Formula	Case	Theory	Remark	Result
α-cristobalite SiO2(101) with 4.9 single silanols per nm²	etch step (*O)3Ge(OH) + HF(g) → (*O)3GeF + H2O(g) (HF replacing OH; Ge in place of the reacting Si atom), 1.63 nm² cell	RPBE//r²SCAN+rVV10	r2SCAN+rVV10 missed its lab check on barriers	E_a (from the adsorbed state) 1.04 eV; relative TS energy (separated reactants = 0) 0.66 eV; E(TS) − E(adsorbed products) 1.25 eV
Si(110) with a single hydrogen atom chemisorbed on each first-layer silicon atom	etch step (*Si)(*SiH)2SiCl + H2O(g) → (*Si)(*SiH)SiCl(OH) + *SiH2 (H2O breaking the Si-Si chain bond), 1.25 nm² cell	rev-vdW-DF2//r²SCAN+rVV10	r2SCAN+rVV10 missed its lab check on barriers	E_a (from the adsorbed state) 2.33 eV; relative TS energy (separated reactants = 0) 2.15 eV; energy barrier for the reverse reaction 1.56 eV
Si(001) surface with a 2×1 surface unit cell and H termination	reaction Si2H6(g) + H* → SiH3* + SiH4(g) (exchange with a surface group; the molecule's Si atom gives one of its own H atoms to the leaving group, and takes the surface's) at a surface Ge atom next to Si, 2.36 nm² cell	rev-vdW-DF2//r²SCAN+rVV10	not checked against measurements; a higher saddle may lie on the way	E_a from the adsorbed state 1.77 eV; saddle-point energy relative to the separated reactants 1.41 eV; barrier for the back reaction out of an intermediate 2.07 eV; overall reaction barrier, maximum energy rise from any state to a subsequent state, including product desorption 1.77 eV
amorphous Si3N4 with surface densities of 4.3 NH2 and 4.3 NH per nm²	reaction [C2H3O2]* + Hf(OiPr)4 → OiPr* + [C2H3O2]Hf(OiPr)3 (Hf(OiPr)4 = tetraisopropoxohafnium) at a full inhibitor layer of acetic acid (bound by AcOH + NH2* → C2H3O2* + NH3; 4.3 per nm²), 1.16 nm² cell	HSE06-D3(BJ)//r²SCAN+rVV10	not checked against measurements; crowded by its periodic images; its edge-sharing tetrahedra may be unusually reactive; one patch of a glass that a learned potential made; the slab has a lower form	activation barrier relative to the adsorbed state 2.53 eV
a-HfO2 (6.7 OH/nm²)	reaction O-H* + Hf(NEtMe)4 → O-Hf(NEtMe)3* + HNEtMe (Hf(NEtMe)4 = tetrakis(ethylmethylamido)hafnium) at a full inhibitor layer of trimethoxy(propyl)silane (bound by Si(nPr)(OMe)3 + H* → SiC5H13O2* + CH4O; 2.5 per nm²), less one molecule per cell,, 1.19 nm² cell	rev-vdW-DF2//r²SCAN+rVV10	not checked against measurements; crowded by its periodic images; one patch of a glass that a learned potential made	activation barrier relative to the adsorbed state 1.47 eV